tetragonal CaNi2AlSi (I-4m2, #119) was studied in PBEsol, where its calculated band gap Eg equals 0.00 eV.
Within HSE06, tetragonal AgAlSiTe4 (I-4, #82) ([001] axis strained uniaxially by +0.8%) is found to have a calculated band gap Eg of 1.97 eV.
rhombohedral Ca2BiI (R-3m, #166) was studied in evGW0@PBEsol, where its calculated band gap Eg equals 1.84 eV.
monoclinic TlNbOBr4 (C2, #5) (biaxially strained by +0.8% in the (010) plane) was studied in HSE06, where its calculated band gap Eg equals 1.84 eV.
Ca5Te4Se (C2/m) was studied in HSE06, where its calculated band gap Eg equals 2.36 eV.
tetragonal Ni7GaAs2 (I4/mmm, #139) (biaxially strained by +2% in the (001) plane) was studied in HSE06, where its calculated band gap Eg equals 0.00 eV.
monoclinic SrYAuS3 (C2/m, #12) was studied in vdW-DF3-opt2, where its calculated band gap Eg equals 0.00 eV.
Within PBEsol, orthorhombic ScInAl2N4 (Cmmm, #65) (at p = 3 GPa) is found to have a calculated band gap Eg of 1.95 eV.